1. an O vacancy with added S near the interface of HfO2/SiO2 on Si(001), 0.1 Å into the amorphous SiO2 from interface 1, the upper (001) face of Si against SiO2: r2SCAN (remark: one site in one model; includes a wider rearrangement of the stack; not checked against measurements) passivation reaction energy (negative if exothermic) exchanging atoms with orthorhombic S8 (Fermi level at mid-gap of Si) -0.94 eV, passivation reaction energy (negative if exothermic) from H2S, releasing H2 (Fermi level at mid-gap of Si) -0.66 eV